First-principles data

crystal  case  theory  remark  Hf 4f7/2 binding energy shift relative to the substrate peak [eV]  Hf 4f7/2 CLS in the initial-state approximation, relative to the substrate peak [eV]  relaxation contribution to the Hf 4f7/2 chemical shift with respect to the substrate peak [eV]
(001)-oriented monoclinic HfO₂ after surface hydroxylation (7.6 × 10¹⁴ OH/cm² in bridging sites)  surface Hf atom (bonded to 7 O; 1.4 Å below the adsorbate-free surface's top heavy atom) beside reacted XeF2 (split into Xe (with no bond to the surface) and 2 × F (on Hf)), coverage 0.95 per nm²  r²SCAN ΔSCF on r²SCAN+rVV10 geometries  its lab check passed, but had no case like this; other products may be lower; less sure for a transition metal in a compound  -0.26  -0.42  0.16